Computed values

Task: estimate the RPBE//rev-vdW-DF2 result for HCHO adsorbed on Al-terminated NiAl(100) (remark: the same calculation in rev-vdW-DF2 missed its lab check).
Answer: adsorption energy ΔE_ads (exothermic negative) -2.04 eV and formation energy referenced to gas-phase CH4, H2O and H2 0.32 eV

Q: What does r2SCAN give for the recoil ejection of H2O from the surface of α-quartz SiO2(0001) with 9.7 geminal silanols per nm², then modified (added HF: 0.7 per nm²) (kick along the outward normal to the group H2O as a whole, which has no covalent bonds to the surface and whose O lies 0.68 Å below the highest atom, 1.44 nm² cell at 0 K)?
A: The mean oxygen-hydrogen bond length within the group before the kick is 0.96 angstrom, the O-H distance at its nearest contact with the surface (before the kick) is 1.71 Å, the sum of Bader charges over the group's atoms prior to recoil is 0.02 e and the pre-kick Bader charge of the kicked O is -1.30 e.

Q: What does HSE06 give for a complex of a Sc vacancy and N replacing O (V_Sc–N_O) in cubic Sc2O3 (most favourable atomic arrangement for each defect charge) (remark: its two charges lie on unlike sites or axes; it may have changed its form; not checked against measurements)?
A: The (+4/+2) transition level above the valence band maximum under -2% biaxial (001) in-plane strain, for the lowest-energy orientation is 0.974 eV and the (+4/+2) transition level above the valence band maximum under +2% biaxial (001) in-plane strain, for the lowest-energy orientation is 1.114 eV.

Task: estimate the r2SCAN result for Y replacing Ga (Y_Ga) in GaSb (charge state 0, optimized geometry with off-center Y, similar to an interstitial-vacancy complex).
Answer: interatomic distance between Y and the 7th nearest of the antimony atoms neighboring it or its starting position 4.56 angstrom and k_stretch(Y–Sb) for the 7th closest Sb to Y among those adjacent to it or to its initial site 0.1 eV/Å²

Task: estimate the RPBE result for Al_4/RuAl(110) (clean surface) (unreacted adsorbed state) (remark: the same calculation in r2SCAN+rVV10 missed its lab check; a larger cell may hold a lower, longer shape).
Answer: energy change on going from the flat-lying to the heaped or upright form 0.94 eV

Task: estimate the HISS result for hydrogen interstitial defect in a-In-Sc-O, In/Sc = 5/1 (averaged across sites) (remark: a learned potential made the glass; not checked against measurements; some of its traps are shallow in r2SCAN, and may ionise in a larger cell).
Answer: (−/+) thermodynamic transition level below the conduction band edge -0.50 eV and energy of the conduction band minimum relative to the (+1/-1) transition level, after any downhill hop at each charge -0.51 eV

Q: What does r2SCAN+rVV10 give for CF4 precursor or reactant on an unpassivated β-Si3N4(0001) surface (coverage 0.67 × 10¹⁴ cm⁻², molecular state) (remark: the surface is metastable, as it has a lower form; at best metastable, as a reacted form is lower in r2SCAN+rVV10)?
A: The q_ads (Bader, net) is -0.03 e and the VL shift upon adsorption is -0.53 eV.

Q: What does HSE06 give for Hf on La's site in cubic La2O3 in Ia-3 (on the 8a site with 6 O neighbours at a mean 2.45 Å) (remark: this method missed its lab check)?
A: The lowest stable charge state is 0.00 e.

In the lab, GaP (F-43m) shows a defect level above the valence band of 102 meV (for Cd, acceptor, Ga site, low temperature). In the lab, GaP (zincblende, F-43m) shows a defect level above the valence band of 0.1022 eV (for Cd, acceptor, Ga site).
Task: estimate the HSE06 result for Cd replacing Ga (Cd_Ga) in GaP (remark: may be too deep; not checked against measurements).
Answer: (−/0) thermodynamic transition level above the valence band edge 0.24 eV and (−/0) thermodynamic transition level below the conduction band edge 2.02 eV

Q: What does harmonic transition-state theory on RPBE//rev-vdW-DF2 give for the step CHCC* → CH* + C2* on the θ phase of CuAl2, (101) facet, Al/Cu-terminated (remark: the surface itself rearranges)?
A: The log10 k_fwd (s⁻¹) at 200 °C is -3.2, the log10 k_fwd (s⁻¹) at 300 °C is -0.4, the log10 k_fwd (s⁻¹) at 400 °C is 1.6 and the common logarithm of the rate constant of the back reaction in s⁻¹ per site, at 300 °C and unit coverages is 9.2.

Q: What does r2SCAN+rVV10 give for the reaction Si-O + HF → Si-F + H-O of one molecule with one Si-O bond in vitreous La2Si2O7 (for one 1.61 Å Si–O bond chosen for a low-energy transition state, attacked Si bonded to 4 O, leaving O bonded to 1 Si and 2 La at 121° and 125° to that bond) (remark: a learned potential made the glass; other bonds change too)?
A: The ZPE correction to the energy of the reactant complex (relative to the isolated molecule and pristine glass) is 0.05 eV.

Task: estimate the r2SCAN on HSE06 geometries result for a complex of the H interstitial and an Y vacancy (H_i–V_Y) in cubic Y2O3 (charge -1, spin 1/2, on the Y site with 6 O at a mean 2.28 Å, about C1 symmetry, nucleus: H with 1 O at 0.97 Å, part of the defect, 3.84 Å from the atom with the most spin) (remark: this charge is never the stable one).
Answer: A_iso(¹H) 0.00 MHz, ¹H anisotropic hyperfine constant b (A∥ = a + 2b) 1.21 MHz and Voronoi spin population of the atom -0.001 electrons

Task: estimate the PBEsol on HSE06 geometries result for a complex of Si replacing Hf and Mg replacing Hf (Si_Hf–Mg_Hf) in HfZrO4 in Pc (polar orthorhombic phase, Hf and Zr in alternate (001) planes, charge -1, spin 1/2, about C1 symmetry, nucleus: Zr with 7 O at 2.10 to 2.22 Å, 2.15 Å from the atom with the most spin) (remark: this charge is never the stable one).
Answer: Voronoi spin population of the atom -0.007 electrons

Q: What does spin-polarized r2SCAN+rVV10 on geometries relaxed without spin give for the TaN/o-Hf0.5Zr0.5O2/TaN stack in short circuit ((001)-oriented Pca2_1 film, Ta-terminated (111) electrodes) (8 cation planes thick, ordered alloy, rock-salt TaN strained to fit the film, abrupt single-domain model, polarization counted from cubic fluorite, with 1 O added for each outermost cation at its top interface, at the top electrode) (remark: the same calculation in r2SCAN+rVV10 missed its lab check; an electrode reconstructed; includes any change in the interface's bonding)?
A: The switching-induced shift of the electron injection barrier (P away from minus toward the electrode) is 0.19 eV.

Q: What does r2SCAN+rVV10 give for GaN(10-10), with one OH on each top Ga and one H on each top N, after replacing 1.0 OH per nm² by Cl (0.99 nm² cell)?
A: The mean Bader charge of added Cl bonded to 1 Ga is -0.64 e and the average Cl–Ga distance for added Cl with 1 bonded Ga neighbours is 2.194 angstrom.

Task: estimate the PBEsol on HSE06 geometries result for Co on Sn's site in rutile SnO2 in P42/mnm (charge 0, spin 1/2, about D2h symmetry, nucleus: Sn with 6 O at 2.05 to 2.08 Å, 3.15 Å from the atom with the most spin, mean of 2 alike) (remark: the isotropic part lacks core polarization).
Answer: isotropic ¹¹⁹Sn hyperfine coupling constant A_iso 70.9 MHz and anisotropic ¹¹⁹Sn hyperfine coupling constant b (A∥ = a + 2b) -0.67 MHz